DFT results

When the dissociation of adsorbed CHC(O)CHCO into adsorbed CC(O)CHCO and H on Rh(100) is calculated with harmonic transition-state theory on rev-vdW-DF2 (remark: this method missed its lab check on barriers), the log10 of the forward rate constant in s⁻¹ at 200 °C is 7.7, the log10 of the forward rate constant in s⁻¹ at 300 °C is 8.8, the log10 of the forward rate constant in s⁻¹ at 400 °C is 9.6 and the log10(k_rev/s⁻¹) at 300 °C, per site at unit coverages is 7.1. We ran harmonic transition-state theory on RPBE//rev-vdW-DF2 on the reaction Al(CH3)3Cl* + WO2Cl* → Al(CH3)2Cl* + WO2(CH3)Cl* on W(110) (remark: a bond is so stretched that an adsorbate may be little more than its pieces; only an estimate, as no saddle converged) and found that its log10(kf/s⁻¹) at 200 °C, per site at unit coverages is -2.4, its log10(kf/s⁻¹) at 300 °C, per site at unit coverages is 0.1 and its log10(kf/s⁻¹) at 400 °C, per site at unit coverages is 1.8. When the reaction Ru(chd)(CO)3* → Ru(CO)3* + chd* on Al-terminated RuAl(100) precovered with 22.3 Ru per nm² (1.61 nm² cell, chd: 1,3-cyclohexadiene) is calculated with harmonic transition-state theory on RPBE//rev-vdW-DF2 (remark: the surface itself rearranges; may include the slab's own magnetism; the layer rearranges into a higher form than its reference, and a lower one may exist; an adsorbate's ring lies on the surface, and has nearly left its metal; it may split as it lands; the barrier may be too high, as the path starts above the reactants' lowest state; the program warned about an electronic state; the search may have missed a lower arrangement of the layer; may be too fast, as any rise to the separated fragments isn't counted), the log10 of the forward rate constant in s⁻¹ at 200 °C is 11.2, the log10 of the forward rate constant in s⁻¹ at 300 °C is 11.5 and the log10 of the forward rate constant in s⁻¹ at 400 °C is 11.8. When the reaction Ir(cod)(Cp)* → Ir(cod)* + (Cp)* on Ir(111) precovered with 5.6 NH per nm² (1.61 nm² cell, cod: 1,5-cyclooctadiene) is calculated with harmonic transition-state theory on RPBE//rev-vdW-DF2 (remark: the layer has a lower arrangement that the search missed; the search may have missed a lower arrangement of the layer; the saddle is mainly another motion than the bond's breaking; may be too fast, as any rise to the separated fragments isn't counted; the reactant is unbound in this method, so this means little), the log10 of the forward rate constant in s⁻¹ at 200 °C is -13.4, the log10 of the forward rate constant in s⁻¹ at 300 °C is -8.8 and the log10 of the forward rate constant in s⁻¹ at 400 °C is -5.5. When the surface reaction SiCl(CH3)3_ads → SiCl(CH3)2_ads + CH3_ads over Cu(111) is calculated with harmonic transition-state theory on optB88-vdW//rev-vdW-DF2 (remark: the same calculation in rev-vdW-DF2 missed its lab check on barriers; a lower path, on which other bonds change too, may exist; only an estimate, as no saddle converged), the log10 of the forward rate constant in s⁻¹ at 200 °C is -5.0, the log10 of the forward rate constant in s⁻¹ at 300 °C is -2.2, the log10 of the forward rate constant in s⁻¹ at 400 °C is -0.2, the log10(k_rev/s⁻¹) at 300 °C, per site at unit coverages is 3.8 and the common logarithm of the reaction probability per molecule striking the surface from the gas at 300 °C is -13.3. We ran harmonic transition-state theory on r2SCAN+rVV10//rev-vdW-DF2 on CF3CCHC(CF2)O* → CF2CCHC(CF2)O* + F* on θ-CuAl2(101) (Al/Cu-terminated) (remark: the same calculation in rev-vdW-DF2 missed its lab check on barriers) and found that its log10 of the forward rate constant in s⁻¹ at 200 °C is 10.4, its log10 of the forward rate constant in s⁻¹ at 300 °C is 10.7, its log10 of the forward rate constant in s⁻¹ at 400 °C is 11.0 and its log10(k_rev/s⁻¹) at 300 °C, per site at unit coverages is -1.1. When the reaction CH3CH2OH* → CH3CH2O* + H* on Mo(110) precovered with 1.7 PhEt per nm² (1.75 nm² cell, PhEt: ethylbenzene) is calculated with harmonic transition-state theory on RPBE//rev-vdW-DF2 (remark: the search may have missed a lower arrangement of the layer; the reactant is unbound in this method, so this means little), the log10 of the forward rate constant in s⁻¹ at 200 °C is 10.4, the log10 of the forward rate constant in s⁻¹ at 300 °C is 10.8 and the log10 of the forward rate constant in s⁻¹ at 400 °C is 11.0. We ran harmonic transition-state theory on optB88-vdW//rev-vdW-DF2 on Al(C2H5)2Cl* → Al(C2H5)2* + Cl* on Al/Cu-terminated η2-CuAl(001) (axes b < c < a) (remark: the same calculation in rev-vdW-DF2 missed its lab check on barriers) and found that its log10 of the forward rate constant in s⁻¹ at 200 °C is 6.2, its log10 of the forward rate constant in s⁻¹ at 300 °C is 7.4, its log10 of the forward rate constant in s⁻¹ at 400 °C is 8.2, its log10(k_rev/s⁻¹) at 300 °C, per site at unit coverages is 8.3 and its common logarithm of the reaction probability per molecule striking the surface from the gas at 300 °C is 0.0. We ran harmonic transition-state theory on r2SCAN+rVV10//rev-vdW-DF2 on F transfer to the surface (NbF5* → NbF4* + F*) on the Si-terminated NbSi2(10-12) slab with a preadsorbed Cl layer of 7.8 atoms nm⁻² (1.53 nm² of surface per periodic cell) (remark: the same calculation in rev-vdW-DF2 missed its lab check on clean surfaces' barriers; the surface itself rearranges; the layer rearranges into a lower form than its reference; the layer has a lower arrangement that the search missed; counts from the reactant's rearranged layer; may be too fast, as any rise to the separated fragments isn't counted) and found that its log10 of the forward rate constant in s⁻¹ at 200 °C is 8.5, its log10 of the forward rate constant in s⁻¹ at 300 °C is 9.0 and its log10 of the forward rate constant in s⁻¹ at 400 °C is 9.4. When splitting of chemisorbed SiBrCl into adsorbed SiBr and a chlorine adatom on Si-terminated Mo5Si3(110) is calculated with harmonic transition-state theory on r2SCAN+rVV10//rev-vdW-DF2 (remark: the same calculation in rev-vdW-DF2 missed its lab check on barriers), the log10 of the forward rate constant in s⁻¹ at 200 °C is 3.4, the log10 of the forward rate constant in s⁻¹ at 300 °C is 5.0, the log10 of the forward rate constant in s⁻¹ at 400 °C is 6.1 and the log10(k_rev/s⁻¹) at 300 °C, per site at unit coverages is 1.9. When the reaction Al(CH3)F2* → AlF2* + CH3* on Al-terminated NiAl(100) is calculated with harmonic transition-state theory on rev-vdW-DF2 (remark: this method missed its lab check on barriers), the log10 of the forward rate constant in s⁻¹ at 200 °C is 6.2, the log10 of the forward rate constant in s⁻¹ at 300 °C is 7.3, the log10 of the forward rate constant in s⁻¹ at 400 °C is 8.0, the log10(k_rev/s⁻¹) at 300 °C, per site at unit coverages is 8.0 and the common logarithm of the reaction probability per molecule striking the surface from the gas at 300 °C is 0.0. We ran harmonic transition-state theory on optB88-vdW//rev-vdW-DF2 on cyclo[CCHCH2CHCCHCH2CH]_ad + O_ad → cyclo[CCCH2CHCCHCH2CH]_ad + OH_ad on the (111) surface of Pt (remark: the same calculation in rev-vdW-DF2 missed its lab check on barriers) and found that its log10(kf/s⁻¹) at 200 °C, per site at unit coverages is -1.2, its log10(kf/s⁻¹) at 300 °C, per site at unit coverages is 1.5, its log10(kf/s⁻¹) at 400 °C, per site at unit coverages is 3.3 and its log10(k_rev/s⁻¹) at 300 °C, per site at unit coverages is 3.5. We ran harmonic transition-state theory on RPBE//rev-vdW-DF2 on the reaction MoH2Cp2* → MoH2(Cp)* + (Cp)* on Si-terminated tetragonal MoSi2(112) precovered with 3.0 (Cp) per nm² (1.65 nm² of surface per periodic cell) (remark: the saddle has no imaginary mode on a rigid slab; the search may have missed a lower arrangement of the layer; a lower path may have been missed; DFT didn't follow the whole path; may be too fast, as any rise to the separated fragments isn't counted; the reactant is unbound in this method, so this means little) and found that its log10 of the forward rate constant in s⁻¹ at 200 °C is -3.9, its log10 of the forward rate constant in s⁻¹ at 300 °C is -0.8 and its log10 of the forward rate constant in s⁻¹ at 400 °C is 1.5. When the reaction Ru(acac)2(CO)2* + H* → Ru(acac)(CO)2* + Hacac* on Ru(0001) precovered with 7.5 H per nm² (1.59 nm² cell, Hacac: acetylacetone (enol), acac: acetylacetonate) is calculated with harmonic transition-state theory on r2SCAN+rVV10//rev-vdW-DF2 (remark: the same calculation in rev-vdW-DF2 missed its lab check on clean surfaces' barriers; only an estimate, as no saddle converged; may be too fast, as any rise to the separated fragments isn't counted), the log10(kf/s⁻¹) at 200 °C, per site at unit coverages is -0.8, the log10(kf/s⁻¹) at 300 °C, per site at unit coverages is 2.1 and the log10(kf/s⁻¹) at 400 °C, per site at unit coverages is 4.2. We ran harmonic transition-state theory on RPBE//rev-vdW-DF2 on the reaction NiCp(NO)* → Ni(NO)* + (Cp)* on Ni-terminated δ-Ni2Si(100) (axes b < a < c) precovered with 22.9 Ni per nm² (1.05 nm² of surface per periodic cell) (remark: the saddle has no imaginary mode on a rigid slab; may be too fast, as any rise to the separated fragments isn't counted) and found that its log10 of the forward rate constant in s⁻¹ at 200 °C is 11.6, its log10 of the forward rate constant in s⁻¹ at 300 °C is 11.8, its log10 of the forward rate constant in s⁻¹ at 400 °C is 12.0 and its common logarithm of the reaction probability per molecule striking the surface from the gas at 300 °C is 0.0. We ran harmonic transition-state theory on RPBE//rev-vdW-DF2 on the splitting of H2* into 2 H* on Al-terminated Al3Ta(110) with Cl precoverage of 8.6 per nm² (1.4 nm² of surface per periodic cell) (remark: the surface itself rearranges; the layer has a lower arrangement that the search missed; may include a further rebuilding of the surface; the saddle is mainly another motion than the bond's breaking) and found that its log10 of the forward rate constant in s⁻¹ at 200 °C is 0.5, its log10 of the forward rate constant in s⁻¹ at 300 °C is 2.2 and its log10 of the forward rate constant in s⁻¹ at 400 °C is 3.5. We ran harmonic transition-state theory on RPBE//rev-vdW-DF2 on the reaction SiH3Cl* → SiH2Cl* + H* on Si-terminated IrSi(011) (axes b < a < c) precovered with 7.6 Si per nm² (1.57 nm² cell) (remark: the reactant is unbound in this method, so this means little) and found that its log10 of the forward rate constant in s⁻¹ at 200 °C is 8.9, its log10 of the forward rate constant in s⁻¹ at 300 °C is 9.4 and its log10 of the forward rate constant in s⁻¹ at 400 °C is 9.7. We ran harmonic transition-state theory on rev-vdW-DF2 on the reaction H2* → 2 H* on Al/Ir-terminated IrAl(110) precovered with 11.7 H per nm² (1.02 nm² cell) (remark: this method missed its lab check on clean surfaces' barriers) and found that its log10 of the forward rate constant in s⁻¹ at 200 °C is -0.4, its log10 of the forward rate constant in s⁻¹ at 300 °C is 1.3, its log10 of the forward rate constant in s⁻¹ at 400 °C is 2.5, its log10(k_rev/s⁻¹) at 300 °C, per site at unit coverages is -3.0 and its log₁₀ of the reaction probability per gas-surface collision at 300 °C, without blocking by the layer is -10.3. We ran harmonic transition-state theory on rev-vdW-DF2 on the reaction SiH3CH3* → SiH2CH3* + H* on Si-terminated MnP-type RhSi(011) (axes b < a < c) precovered with 4.4 CH2CHCH2 per nm² (1.58 nm² of surface per periodic cell) (remark: this method missed its lab check on clean surfaces' barriers; the barrier may be too high, as the path starts above the reactants' lowest state; the saddle is mainly another motion than the bond's breaking) and found that its log10 of the forward rate constant in s⁻¹ at 200 °C is 3.1, its log10 of the forward rate constant in s⁻¹ at 300 °C is 4.4, its log10 of the forward rate constant in s⁻¹ at 400 °C is 5.3, its log10(k_rev/s⁻¹) at 300 °C, per site at unit coverages is 2.4 and its log₁₀ of the reaction probability per gas-surface collision at 300 °C, without blocking by the layer is -8.1. We ran harmonic transition-state theory on rev-vdW-DF2 on the reaction AlH(CH3)2* + Ti(CH3)Cl3* → AlH(CH3)2Cl* + Ti(CH3)Cl2* on the Al-terminated Al3Ti(110) surface (remark: this method missed its lab check on barriers) and found that its log10(kf/s⁻¹) at 200 °C, per site at unit coverages is 8.0, its log10(kf/s⁻¹) at 300 °C, per site at unit coverages is 9.0, its log10(kf/s⁻¹) at 400 °C, per site at unit coverages is 9.6 and its log10(k_rev/s⁻¹) at 300 °C, per site at unit coverages is 10.9. When Cl transfer to the surface (SiCl4* → SiCl3* + Cl*) on the Si-terminated Mo3Si(110) slab with a preadsorbed F layer of 14.8 atoms nm⁻² (1.35 nm² of surface per periodic cell) is calculated with harmonic transition-state theory on r2SCAN+rVV10//rev-vdW-DF2 (remark: the same calculation in rev-vdW-DF2 missed its lab check on clean surfaces' barriers; the surface itself rearranges; the layer has a lower arrangement that the search missed; the barrier may be too high, as the path starts above the reactants' lowest state; the layer rearranges into a higher form than its reference, and a lower one may exist; may include a further rebuilding of the surface; no saddle was found on the path), the log10 of the forward rate constant in s⁻¹ at 200 °C is -10.0, the log10 of the forward rate constant in s⁻¹ at 300 °C is -6.0 and the log10 of the forward rate constant in s⁻¹ at 400 °C is -3.2. We ran harmonic transition-state theory on r2SCAN+rVV10//rev-vdW-DF2 on the reaction Al(C2H5)3* → Al(C2H5)2* + C2H5* on Al-terminated γ-TiAl(110) precovered with 7.3 Br per nm² (1.37 nm² of surface per periodic cell) (remark: the same calculation in rev-vdW-DF2 missed its lab check on clean surfaces' barriers; the surface itself rearranges; the layer has a lower arrangement that the search missed; the saddle has no imaginary mode on a rigid slab; may include a further rebuilding of the surface; the saddle is mainly another motion than the bond's breaking; the slab's lower magnetic state isn't used; may be too fast, as any rise to the separated fragments isn't counted) and found that its log10 of the forward rate constant in s⁻¹ at 200 °C is 6.4, its log10 of the forward rate constant in s⁻¹ at 300 °C is 7.5 and its log10 of the forward rate constant in s⁻¹ at 400 °C is 8.2. When the reaction [CH3][N]1[SiH]2[N]([CH3])[C]12[CH3]* → cyclo[C(CH3)(NCH3)N(CH3)SiH]* on Ni(111) is calculated with harmonic transition-state theory on optB88-vdW//rev-vdW-DF2 (remark: the same calculation in rev-vdW-DF2 missed its lab check on barriers; it probably has a faster way to split; only an estimate, as no saddle converged), the log10 of the forward rate constant in s⁻¹ at 200 °C is -0.2, the log10 of the forward rate constant in s⁻¹ at 300 °C is 1.7, the log10 of the forward rate constant in s⁻¹ at 400 °C is 3.1, the log10(k_rev/s⁻¹) at 300 °C is 13.1 and the common logarithm of the reaction probability per molecule striking the surface from the gas at 300 °C is 0.0. We ran harmonic transition-state theory on r2SCAN+rVV10//rev-vdW-DF2 on the reaction Sc(acac)3* → Sc(CH3C(O)CHC(CH2)O)(acac)2* + H* on Al/Sc-terminated Al3Sc(111) precovered with 10.3 Sc per nm² (2.03 nm² cell, acac: acetylacetonate) (remark: the same calculation in rev-vdW-DF2 missed its lab check on clean surfaces' barriers; the surface itself rearranges; may include the slab's own magnetism; it may split as it lands; may be too fast, as any rise to the separated fragments isn't counted) and found that its log10 of the forward rate constant in s⁻¹ at 200 °C is 7.6, its log10 of the forward rate constant in s⁻¹ at 300 °C is 8.5 and its log10 of the forward rate constant in s⁻¹ at 400 °C is 9.2.